First-principles data

[r2SCAN+rVV10] lone lithium adatom on suspended monolayer 1H-WSe2 with a tungsten monovacancy, at the first-order saddle point of the penetration path: h above the central plane of the sheet = 2.18 angstrom, net atomic charge of Li from Bader analysis = 0.87 e, m_Hirshfeld(Li) = 0.00 μB, net spin moment = 1 μB, minimum Li–Se distance = 2.30 angstrom, energy cost of deforming the sheet = 0.52 eV